Ta6MnSn2 in P-62m by r2SCAN => CIE 1976 lightness 78, redness (a*) 1, CIELAB b* 2, CIELAB chroma C* 3
tetragonal CdHgBr4 in P-4m2, tetragonal by r2SCAN+rVV10 shifted to the HSE06 gap => ordinary refractive index at 589 nm 2.09, refractive index n in the crystallographic c direction at λ = 589 nm 2.12
trigonal MoUCrO6 in P-31c, trigonal by r2SCAN+U => spontaneous magnetization 0.65 T
CsHTe in Amm2 by r2SCAN+rVV10 => elastic constant C11 25.8 GPa, elastic constant C12 3.5 GPa, elastic constant C13 3.8 GPa, elastic constant C22 25.0 GPa, elastic constant C23 15.2 GPa, elastic constant C33 25.5 GPa
Mo2Ni5Ir2 in P-1 by r2SCAN => product of resistivity and electron mean free path along the least favourable axis 14.7 ×10⁻¹⁶ Ω m²
hexagonal VPtS2 in P63/mmc, hexagonal by r2SCAN => Im ε_inter at ħω = 0.5 eV 23, Im ε_inter at ħω = 0.75 eV 17, Im ε_inter at ħω = 1 eV 13, Im ε_inter at ħω = 1.25 eV 12, Im ε_inter at ħω = 1.5 eV 13, Im ε_inter at ħω = 2 eV 14
Pr2Sm3NpN6 in C2/m by r2SCAN => shortest Np–N distance 2.43 Å, shortest Sm–N distance 2.50 Å, shortest Pr–N distance 2.58 Å
TaNb4Ga3 in I4/mcm by r2SCAN => real permittivity ε′ at 633 nm 6.3, optical dielectric constant (imaginary part, 633 nm) 23
triclinic NaCoCO7S in P1, triclinic by r2SCAN+U => formation energy per atom -1.54 eV/atom
BaPd3P2 in C2/m by r2SCAN => Bader partial charge averaged over Ba sites 1.32 e, Bader partial charge averaged over Pd sites -0.15 e, Bader partial charge averaged over P sites -0.43 e
cubic IrIn8O8 in Fm-3m, cubic by HSE06 => calculated band gap 0.00 eV
monoclinic Zn2Rb5FrO5 in Cm, monoclinic by r2SCAN shifted to the HSE06 gap => threshold energy for direct absorption of 1 per micrometer 2.98 eV, calculated onset–gap separation (E_onset − E_gap) 0.13 eV, threshold energy for direct absorption of 10 per micrometer 4.19 eV, direct absorption coefficient at 589 nm 0.00 per μm, photovoltaic efficiency limit of a 0.5 μm film from direct optical transitions 4.6 %
orthorhombic Ga2Sr5 in Ibam, orthorhombic by r2SCAN => Im ε_inter at ħω = 0.5 eV 30, Im ε_inter at ħω = 0.75 eV 33, Im ε_inter at ħω = 1 eV 28, Im ε_inter at ħω = 1.25 eV 24, Im ε_inter at ħω = 1.5 eV 27, Im ε_inter at ħω = 2 eV 16
tetragonal CuPt2Ni in P4/mmm, tetragonal by r2SCAN => CIE 1976 lightness 85, redness (a*) 0.00, CIELAB b* 4, CIELAB chroma C* 4
tetragonal CuZrHf4 in P4/mmm, tetragonal by r2SCAN => real permittivity ε′ at 633 nm -7.5, optical dielectric constant (imaginary part, 633 nm) 18
B2P2N2Br4Cl6 in Cmce by r2SCAN+rVV10 => B 2p orbital occupancy per atom 1.4, barycentre of the filled part of the B 2p band referenced to the valence band edge E_v -4.27 eV, P 3p orbital occupancy per atom 1.5, barycentre of the filled part of the P 3p band referenced to the valence band edge E_v -6.63 eV, N 2p orbital occupancy per atom 4.2, barycentre of the filled part of the N 2p band referenced to the valence band edge E_v -4.51 eV
orthorhombic Pd3MgO6 in Cmmm, orthorhombic by HSE06 => calculated direct band gap 1.34 eV, calculated fundamental gap including spin–orbit effects 1.33 eV
rhombohedral Al6Au12Ag in R-3, rhombohedral by r2SCAN => Bader partial charge averaged over Ag sites 0.28 e, Bader partial charge averaged over Au sites -0.96 e, Bader partial charge averaged over Al sites 1.87 e
triclinic C10H4O2S4 in P-1, triclinic by r2SCAN + spin-orbit coupling => E_g (r2SCAN+SOC) 1.07 eV
rhombohedral Co2PbCsBr8 in R-3, rhombohedral by r2SCAN+U+rVV10 => formation energy per atom -0.89 eV/atom
monoclinic Ni2Li3SbO6 in C2/m, monoclinic by r2SCAN+U => Pugh's ductility index (B/G) 1.72, P-wave velocity V_P 6.42 km/s, transverse wave speed c_T 3.68 km/s, average elastic wave velocity v_m 4.08 km/s, characteristic Debye temperature Θ 577 K, glass limit of κ_lat 1.7 W/m·K
Tl2CrNp2S6 in C2/m by r2SCAN+rVV10 => total magnetic moment per atom 0.91 μ_B/atom
chalcopyrite Ga2AsP in I-42d, tetragonal by r2SCAN => Pugh's ductility index (B/G) 1.52, P-wave velocity V_P 5.62 km/s, transverse wave speed c_T 3.33 km/s, average elastic wave velocity v_m 3.69 km/s, characteristic Debye temperature Θ 395 K, glass limit of κ_lat 0.89 W/m·K
monoclinic Cu2K6O5 in C2/m, monoclinic by r2SCAN+U => total magnetic moment per atom 0.00 μ_B/atom
orthorhombic GaNd3O6 in Cmc21, orthorhombic by r2SCAN => Bader partial charge averaged over Nd sites 2.20 e, Bader partial charge averaged over Ga sites 1.84 e, Bader partial charge averaged over O sites -1.41 e
tetragonal Al5AgTe8 in P-42m, tetragonal by r2SCAN+rVV10 => Ag 4d orbital occupancy per atom 9.9, barycentre of the filled part of the Ag 4d band referenced to the valence band edge E_v -3.82 eV, Al 3p orbital occupancy per atom 1.8, Te 5s orbital occupancy per atom 1.7, barycentre of the filled part of the Te 5s band referenced to the valence band edge E_v -11.51 eV, Te 5p orbital occupancy per atom 4.4
KBa2MnCl8 in P-1 by r2SCAN+U+rVV10 => spontaneous magnetization 0.14 T
orthorhombic ScSi in Cmcm, orthorhombic by r2SCAN => Sc 3d orbital occupancy per atom 2.0, scandium 3d band centre (filled states only, Fermi level at zero) -1.84 eV, Si 3p orbital occupancy per atom 3.1, silicon 3p band centre (filled states only, Fermi level at zero) -3.28 eV
ZrPdAuAl in P63mc by r2SCAN => Al 3p orbital occupancy per atom 2.5, aluminum 3p band centre (filled states only, Fermi level at zero) -3.34 eV
hexagonal SnCuSr in P-6m2, hexagonal by r2SCAN => cell volume per atom 26.3 Å^3/atom
triclinic U2Na5Cl12 in P-1, triclinic by r2SCAN+U => mean Na Bader volume 9.5 Å³, mean U Bader volume 19.6 Å³, mean Cl Bader volume 32.1 Å³
KSrMnCl6 in C2/c by r2SCAN+U+rVV10 => m_e* at 11° from [101] 14 m_e, electron effective mass along b 22 m_e